Calculated properties

HSE06 predicts that AgCd₂AlSe₄ (space group #1) (P1 atomic arrangement with 50% mixed pairs) has a theoretical bandgap of 1.2 eV. r2SCAN gives KFeO₃ (space group #221) a theoretical bandgap of 0.0 eV.